Simulation summary

Bi₆ZnO₁₅P₂ (C2), Fe_Zn by r²SCAN with HSE06 band edges => double acceptor level (1-/2-) above E_v 3.71 eV, double acceptor level (1-/2-) below E_c 0.35 eV